Computed values

Zr3N2 (space group R-3m, #166) (+2.4% strain along [1-100], no Poisson relaxation) was studied in DFT-r2SCAN, where its electronic DOS in a window of about ±0.2 eV centered on the Fermi energy equals 0.427 states/eV per atom, its strain energy equals 9.291 meV/atom and its σ (uniaxial, tension positive) equals 8.383 GPa. SrPdAg4 (space group P-6m2, #187) was studied in DFT-r2SCAN, where its mass density equals 8.313 g/cm³, its average nearest-neighbour interatomic distance equals 2.870 Å, its unit-cell parameter a equals 5.613 Å, its lattice constant c equals 4.580 Å and its average distance from the Ag site to its first coordination shell equals 2.807 Å.